Ba2SrTi2O7 (Fmm2), (010) face by DFT (r2SCAN) => specific surface energy 0.41 J m-2